Simulation summary

CuZnGaTe$_3$ (Cm)
functional: DFT-r2SCAN
total magnetic moment per atom: 0.0 Bohr magnetons per atom

Er$_2$Ir$_3$Si (R$\bar{3}$m), pair: Ir Si
functional: a learned potential
minimum ΔE$_{swap}$ for one atom pair (MLIP energies and geometries, no DFT relaxation): 1.17 eV
MLIP energy of the most stable alternative ordering relative to the crystal (smallest cells, or any cell if clearly below the crystal, relaxed with the MLIP but not DFT): 17 meV atom⁻¹